| formula | space group | case | method | remark | result |
|---|---|---|---|---|---|
| Co2N | Pnnm, no. 58 | - | WC | - | density of states within about 0.2 eV of the Fermi level 0.882 states/eV per atom |
| SrLuO4 | Cm, no. 8 | - | TM | doubtful: a missing or small moment may come from starting with too little spin, or none | density of states within about 0.2 eV of the Fermi level 1.022 states/eV per atom |
| HfZr2NbN4 | P3m1, no. 156 | - | r²SCAN+SOC | - | density of states within about 0.2 eV of the Fermi level 0.361 states/eV per atom |
| In3Al2NAs4 | R3m, no. 160 | - | DFT (LDA) | - | density of states within about 0.2 eV of the Fermi level 0.076 states/eV per atom |
| RuCoNiAl3 | P4mm, no. 99 | -2% biaxial strain in the (110) plane | LAK | - | density of states within about 0.2 eV of the Fermi level 0.310 states/eV per atom |
| Sn2Ge3Si3 | R3m, no. 160 | - | vdW-DF3-opt1 | - | density of states within about 0.2 eV of the Fermi level 0.043 states/eV per atom |
| alpha-Zr | - | +3% shear strain between [11-20] and [0001] | DFT-HSE06 | - | density of states within about 0.2 eV of the Fermi level 0.612 states/eV per atom; mean Fermi velocity 4.744 10⁵ m/s |
| TiAgAl6 | P4/mmm, no. 123 | - | DFT-PBEsol | - | density of states within about 0.2 eV of the Fermi level 0.598 states/eV per atom |
| CrMo3Ru2 | R-3m, no. 166 | +2.4% biaxial strain in the (11-20) plane | vdW-DF2 | - | density of states within about 0.2 eV of the Fermi level 0.850 states/eV per atom; energy relative to the unstrained cell 19.16 meV/atom; mean in-plane stress, positive in tension 7.629 GPa |
| LuNi2B2C | I4/mmm, no. 139 | +1% uniaxial strain along [001] | SCAN | - | density of states within about 0.2 eV of the Fermi level 0.489 states/eV per atom; energy relative to the unstrained cell 1.068 meV/atom; uniaxial stress, positive in tension 3.305 GPa |
| Fe2RuZn3 | P4/mmm, no. 123 | - | AM05 | - | density of states within about 0.2 eV of the Fermi level 0.723 states/eV per atom; spin polarisation near the Fermi level -49.67 %; largest spin moment on one atom 2.312 μB |
| Y2IrNi3 | R-3m, no. 166 | on the lattice of Sc2IrNi3 | SOGGA11 | - | density of states within about 0.2 eV of the Fermi level 0.906 states/eV per atom |
| alpha-Sn | Fd-3m | - | DFT (LDA) | - | density of states within about 0.2 eV of the Fermi level 0.064 states/eV per atom |
| Bi3Sb2Se | P-3m1, no. 164 | on the lattice of Bi3Sb2Te | DFT-HSE06 | - | density of states within about 0.2 eV of the Fermi level 0.581 states/eV per atom |
| NbSn | P213, no. 198 | - | HISS | - | density of states within about 0.2 eV of the Fermi level 0.318 states/eV per atom |
| VRhGa | I4mm | - | DFT-PBEsol | - | density of states within about 0.2 eV of the Fermi level 0.809 states/eV per atom; mean Fermi velocity 2.687 10⁵ m/s; shear modulus (Hill average) 77.76 GPa; Young's modulus (Hill average) 207.0 GPa; elastic constant C11 323.6 GPa; elastic constant C12 109.4 GPa |